DFT results

- ATO-type SiO2 at 250 K and 6 bar, 10% Kr in Ar, emptied to 0.02 bar: VASP (PBE-D3) swing capacity 0.410 mmol/g